DFT results

Calculations on the (101) facet of tetragonal Lu<sub>2</sub>BiO<sub>2</sub> (lutetium bismuth oxide) in I4/mmm (3.6 Å thick film) with hybrid DFT (HSE06) (remark: doubtful: it includes the strain energy of another functional's geometry) yield a surface formation energy of 0.87 J/m^2.

Calculations on a tetragonal Ba<sub>2</sub>Fe<sub>2</sub>OSe<sub>2</sub>F<sub>2</sub>(100) slab in I4/mmm (4.1 Å thick film) with DFT (r2SCAN) yield a surface formation energy of 0.63 J/m^2.

Calculations on a monoclinic SnSeTe(110) slab in C2/m (3.8 Å thick film) with DFT (PBEsol) yield a surface formation energy of 0.15 J/m^2.

With hybrid DFT (HSE06), we obtain for a rhombohedral intermetallic Sc<sub>2</sub>Pd<sub>2</sub>Sn(0001) slab in R-3m (9.8 Å thick film) (remark: doubtful: it includes the strain energy of another functional's geometry) a surface formation energy of 1.41 J/m^2.

With DFT (r2SCAN), we obtain for an α-chromium(311) slab (3.8 Å thick film) (remark: doubtful) a surface formation energy of 2.07 J/m^2. Experimentally, Cr (bcc, Im-3m) has a mean surface energy of 2.2 J/m².

Calculations on the (110) surface of Hf2MoPd in Fm-3m (11.5 Å film) with DFT-LDA (remark: doubtful: it includes the strain energy of another functional's geometry) yield a surface formation energy of 2.36 J/m^2.

With r²SCAN+rVV10, we obtain for the (11-20) surface of Ba2CdZnO2S2 in P3m1 (4.1 Å film) a surface formation energy of 0.61 J/m^2.

With DFT (r2SCAN), we obtain for the (11-20) surface of Zr4CN3 in P-3m1 (8.0 Å film) a surface formation energy of 2.72 J/m^2.

Calculations on the (11-20) surface of GaAl4AsSb4 in R3m (8.6 Å film) with DFT (r2SCAN) yield a surface formation energy of 0.60 J/m^2.

Calculations on the (001) surface of SnO2 in Fd-3m (8.9 Å film) with DFT-LDA (remark: doubtful: it includes the strain energy of another functional's geometry) yield a surface formation energy of 1.08 J/m^2.

With r²SCAN+rVV10, we obtain for the (11-20) facet of hexagonal La<sub>2</sub>NiCuGe<sub>2</sub> (lanthanum nickel copper germanide) in P-6m2 (6.2 Å thick film) a surface formation energy of 1.54 J/m^2.

With hybrid DFT (HSE06), we obtain for a tetragonal intermetallic Ir<sub>5</sub>InAl<sub>4</sub>(110) slab in P4/mmm (8.4 Å thick film) (remark: doubtful: it includes the strain energy of another functional's geometry) a surface formation energy of 2.22 J/m^2.

With EAM (force field), we obtain for a monoclinic intermetallic Ta<sub>10</sub>W(001) slab in C2/m (6.2 Å thick film) a surface formation energy of 2.51 J/m^2.

With DFT-LDA, we obtain for the (11-20) surface of Co2AuCu3Sn6 in P312 (7.0 Å film) (remark: doubtful: it includes the strain energy of another functional's geometry) a surface formation energy of 1.11 J/m^2.

With hybrid DFT (HSE06), we obtain for the (010) surface of Y4CoAg in C2/c (12.1 Å film) (remark: doubtful: it includes the strain energy of another functional's geometry) a surface formation energy of 0.82 J/m^2.

Calculations on the (001) surface of CaMn4Ge6 in I-42m (13.1 Å film) with HSEsol (remark: doubtful: it includes the strain energy of another functional's geometry) yield a surface formation energy of 0.97 J/m^2.

Calculations on the (11-20) surface of LaAuSn in P63mc (4.8 Å film) with DFT (r2SCAN) (remark: doubtful: it includes the strain energy of another functional's geometry) yield a surface formation energy of 1.07 J/m^2.

Calculations on the (100) surface of Na3CoO2 in P42/mnm (9.3 Å film) with DFT (r2SCAN) (remark: doubtful: the cells may be in different spin or electronic states, so their differences needn't come from the stated change) yield a surface formation energy of 0.52 J/m^2.

With hybrid DFT (HSE06), we obtain for the (001) facet of monoclinic Zr<sub>2</sub>CoGe (zirconium cobalt germanide) in P2<sub>1</sub>/m (13.7 Å thick film) (remark: doubtful: it includes the strain energy of another functional's geometry) a surface formation energy of 1.72 J/m^2.

Calculations on a hexagonal Y<sub>2</sub>PTe(11-20) slab in P6<sub>3</sub>/mmc (4.1 Å thick film) with hybrid DFT (HSE06) (remark: doubtful: it includes the strain energy of another functional's geometry) yield a surface formation energy of 0.92 J/m^2.

With DFT (PBEsol), we obtain for the (11-20) facet of hexagonal KZnSb (potassium zinc antimonide) in P-6m2 (4.5 Å thick film) a surface formation energy of 0.47 J/m^2.

With MACE-MPA-0 (machine-learned potential), we obtain for the (10-11) facet of hexagonal LiCo<sub>6</sub>Ge<sub>6</sub> (lithium cobalt germanide) in P6/mmm (7.5 Å thick film) a surface formation energy of 1.45 J/m^2.

With SOGGA, we obtain for the (010) surface of TaCo in Cmcm (12.4 Å film) (remark: doubtful: it includes the strain energy of another functional's geometry) a surface formation energy of 3.17 J/m^2.

Calculations on the (001) surface of ScTi3 in Pmmn (20.9 Å film) with DFT-LDA (remark: doubtful: it includes the strain energy of another functional's geometry) yield a surface formation energy of 1.79 J/m^2.